DFT results

Compound & Space group & System & Functional & Remark & Result \\
\hline
In5AlN6 & P-4m2 & C substituting for N (site 3 of 3), 8.33% C & DFT-PBE & doubtful: the moment doesn't fit the electron count, so bands are partly filled on this k-mesh & net spin moment of the cell 0.710 μB; largest spin moment on one atom 0.274 μB \\
Mg₂Ti₃O₈ & P6₃mc & Ag_{Mg} (4-fold site), substitution level 1/4 & r2SCAN+rVV10 & - & net spin moment of the cell 1 μB; largest spin moment on one atom 0.368 μB \\
Ga₂Al₃P₄As & Cm & Pb_{Al} (site 2 of 3), substitution level 1/9 & vdW-DF-C09 & doubtful & net spin moment of the cell 0.113 μB; largest spin moment on one atom 0.020 μB \\
Al2CTe & R3m & neutral C vacancy, 28-atom cell & DFT-PBEsol & doubtful: the moment doesn't fit the electron count, so bands are partly filled on this k-mesh & net spin moment of the cell 0.656 μB; largest spin moment on one atom 0.024 μB \\
ordered GaSe₀.₅S₀.₅ & P-6m2 & Br_{Se}, substitution level 1/8 & DFT (LDA) & doubtful: the moment doesn't fit the electron count, so bands are partly filled on this k-mesh & net spin moment of the cell 0.546 μB; largest spin moment on one atom 0.035 μB \\
Ba₂ZrSnO₆ & P4/mmm & V_{Zr}⁰, 40-atom simulation cell & DFT-PBE & - & net spin moment of the cell 4 μB; largest spin moment on one atom 0.378 μB \\
K₃Na₃B₂S₆ & P-1 & Sb_{S} (site 2 of 3), substitution level 1/12 & DFT (LDA) & - & net spin moment of the cell 1 μB; largest spin moment on one atom 0.817 μB \\
Ga₂AlN₃ & P3m1 & V_{Ga}⁰ (site 3 of 4), 36-atom simulation cell & DFT-PBE & doubtful: the moment doesn't fit the electron count, so bands are partly filled on this k-mesh & net spin moment of the cell 2.201 μB; largest spin moment on one atom 0.512 μB \\
Ta₃VO₁₀ & Pm & N_{O} (site 6 of 10), with 5% nitrogen & DFT (r2SCAN) & - & net spin moment of the cell 1 μB; largest spin moment on one atom 0.565 μB \\
B20 CoGe & P213 & In substituting for Ge, 1 in 16 & AM05 & doubtful: the moment doesn't fit the electron count, so bands are partly filled on this k-mesh & net spin moment of the cell 0.529 μB; largest spin moment on one atom 0.047 μB \\
cubic BaCl2 & Fm-3m & K substituting for Ba, 12.5% K & DFT (r2SCAN) & doubtful: the moment doesn't fit the electron count, so bands are partly filled on this k-mesh & net spin moment of the cell 0.897 μB; largest spin moment on one atom 0.063 μB \\
ordered Hg₀.₅Zn₀.₅O & R3m & V_{Hg}⁰, 28-atom simulation cell & DFT-PBEsol & - & net spin moment of the cell 1.964 μB; largest spin moment on one atom 0.218 μB \\
GeSiN₂O & P1 & Al_{Ge}, substitution level 1/7 & DFT (r2SCAN) & - & net spin moment of the cell 1 μB; largest spin moment on one atom 0.213 μB \\
ordered Sc₀.₅Al₀.₅N & P3m1 & Mg_{Sc}, substitution level 1/9 & DFT-PBE & doubtful & net spin moment of the cell 0.941 μB \\
Li2In2SeS3 & C2 & P substituting for S (site 2 of 2), 16.7% P & PBEsol+D3(BJ) & - & net spin moment of the cell 1 μB; largest spin moment on one atom 0.276 μB \\
InAl₂P₂As & P3m1 & Si_{As}, substitution level 1/9 & DFT-PBE & doubtful & net spin moment of the cell 0.328 μB; largest spin moment on one atom 0.028 μB \\
ordered W₀.₇₅Mo₀.₂₅O₃ & P4mm & N_{O} (site 5 of 6), with 8.33% nitrogen & rSCAN & - & net spin moment of the cell 1 μB; largest spin moment on one atom 0.447 μB \\
rhombohedral Cr₂S₃ & R-3 & As_{S}, substitution level 1/18 & DFT (r2SCAN) & - & net spin moment of the cell 1.028 μB; largest spin moment on one atom 2.999 μB \\
GeSi₂N₄ & P2₁/m & vanadium substituting for Si (site 1 of 2), substitution level 1/8 & DFT-PBE & - & net spin moment of the cell 1 μB; largest spin moment on one atom 1.024 μB \\
Na₂Mn₃O₇ & P-1 & N_{O} (site 5 of 7), substitution level 1/14 & DFT-PBEsol & - & net spin moment of the cell 17 μB; largest spin moment on one atom 2.358 μB \\
willemite-II Si₃N₄ & - & V_{Si}⁰, 28-atom simulation cell & DFT (LDA) & - & net spin moment of the cell 4 μB; largest spin moment on one atom 0.232 μB \\
Cu₂GaAlS₄ & I-4 & Cu_{Ga}⁰, 32-atom simulation cell & DFT-PBE & doubtful & net spin moment of the cell 0.259 μB; largest spin moment on one atom 0.026 μB \\
BaZrO₃ & I4/mcm & Sb_{Zr}, substitution level 1/6 & DFT-PBE & doubtful & net spin moment of the cell 0.111 μB; largest spin moment on one atom 0.019 μB \\
SnGeSi10 & Cm & neutral Si vacancy (site 2 of 6), 36-atom cell & DFT (r2SCAN) & doubtful & net spin moment of the cell 0.248 μB; largest spin moment on one atom 0.050 μB \\